N2PdRhSr2 (Pmmm) | DFT-r2SCAN | states at the Fermi level 0.36 per eV per atom
CrGa2Rh3 (Cmmm) | DFT-r2SCAN | states at the Fermi level 0.68 per eV per atom
Ir4LaY (F-43m) | DFT-r2SCAN | states at the Fermi level 0.40 per eV per atom
Gd11In9Ni4 (Cmmm) | DFT-r2SCAN | states at the Fermi level 0.45 per eV per atom
CePtGa (Pnma) | DFT-r2SCAN | states at the Fermi level 0.98 per eV per atom
YPdAl (Pnma) | DFT-r2SCAN | states at the Fermi level 0.44 per eV per atom
HfAgAu2 (Pmmn) | DFT-r2SCAN | states at the Fermi level 0.41 per eV per atom
Sc2HfRu3Si3 (Amm2) | DFT-r2SCAN | states at the Fermi level 0.26 per eV per atom
FeRh2Pt (P4/mmm) | DFT-r2SCAN | states at the Fermi level 0.59 per eV per atom
KS3V (P2_1/m) | r2SCAN+rVV10 | states at the Fermi level 0.060 per eV per atom
Gd2Ni12P7 (P-6) | DFT-r2SCAN | states at the Fermi level 0.47 per eV per atom
Ag4Mg11Zn9 (Cmmm) | DFT-r2SCAN | states at the Fermi level 0.28 per eV per atom
Cr2V4W3 (C2/m) | DFT-r2SCAN | states at the Fermi level 0.73 per eV per atom
Ag2ScZn (F-43m) | DFT-r2SCAN | states at the Fermi level 0.65 per eV per atom
BaMg2Sr3 (P4mm) | DFT-r2SCAN | states at the Fermi level 0.94 per eV per atom
La2NiN3 (Immm) | DFT-r2SCAN | states at the Fermi level 0.23 per eV per atom
Ag5EuIn (Pnma) | DFT-r2SCAN | states at the Fermi level 0.43 per eV per atom
O24P7V6 (P2_1/m) | r2SCAN+U | states at the Fermi level 0.24 per eV per atom
Sc6Pt2Ga (Immm) | DFT-r2SCAN | states at the Fermi level 0.78 per eV per atom
Ag2Ga10Sn (Fmmm) | DFT-r2SCAN | states at the Fermi level 0.34 per eV per atom
As4Hf2Ni2Pd2Ti (Pm) | DFT-r2SCAN | states at the Fermi level 0.11 per eV per atom
MoTaTi3 (C2/m) | DFT-r2SCAN | states at the Fermi level 1.17 per eV per atom
La2MgPd2 (P4/mbm) | DFT-r2SCAN | states at the Fermi level 0.66 per eV per atom
AlRu4Zr5 (P4/mmm) | DFT-r2SCAN | states at the Fermi level 0.46 per eV per atom